DFT results

Calculations on orthorhombic polonium(IV) oxide [Pbca, no. 61] with HSE06+D3 yield a computed lowest direct bandgap of 3.54 eV, a computed band gap including spin-orbit coupling of 2.74 eV, a theoretical density of 9.40 g/cm³ and an energy above the lowest-energy combination of other phases of 30 meV/atom. Experimentally, PoO2 (cubic, Fm-3m) has a density of 8.9 g/cm³ (298 K).

Calculations on monoclinic GeSiB5 [C2, no. 5] with MPB, on r²SCAN with the gap of HSE06 (remark: the shortest wavelength that was tried) yield a minimum wavelength for anomalous GVD in a waveguide of 697 nm.

With G0W0 from HSE06 with spin-orbit coupling, we obtain for monoclinic SrSb2 [P21/m, no. 11] (start: HSE06) an energy margin of the topological classification (G0W0) of 0.31 eV and an E_inv (G0W0, negative for inverted bands) of -0.85 eV.

Calculations on cubic Co2MnLu [Fm-3m, no. 225] with a learned potential, at 300 K with vibrations, on a structure that the potential relaxed and DFT didn't yield a V(300 K) from an ML potential including phonons of 14.76 A^3/atom.

Calculations on monoclinic Ta2ZrHfO9 [Pm, no. 6] with hybrid DFT (HSE06) yield a phonon thermal conductivity along a at 300 K from the BTE with HSE06 force constants of 4.38 W/(m K), a bb component of the lattice thermal conductivity tensor at 300 K (BTE with HSE06 force constants) of 11.65 W/(m K), a component of the lattice thermal conductivity tensor along c at 300 K (DFT-HSE06, BTE) of 14.30 W/(m K), a Λ_50 at 300 K (phonon BTE, HSE06) of 25.0 nm, a κ_L,avg (300 K, isotopically pure, BTE, HSE06) of 10.05 W/(m K) and a relative weight of the four-phonon channel in the scattering of phonons that carry heat, from HSE06-based Boltzmann transport at 300 K of 7.5 %.

Calculations on rhombohedral SnHfO3 [R-3, no. 148] with DFT (r2SCAN) yield an elastic shear modulus of 21 GPa and a tensile modulus of 50 GPa.

Calculations on rhombohedral Mo7Sm7O30 [R-3, no. 148] (temperature: 300) with Boltzmann equation in r²SCAN+U yield a mean relative phonon linewidth at 300 K (r2SCAN+U) of 3.2 % and a wave-like tunneling fraction of the lattice thermal conductivity at 300 K from the Boltzmann transport equation with r2SCAN+U of 35.52 %.

Calculations on orthorhombic In2BeS4 [Pnma, no. 62] with DFT (r2SCAN) yield an elastic shear modulus of 33 GPa and a tensile modulus of 86 GPa.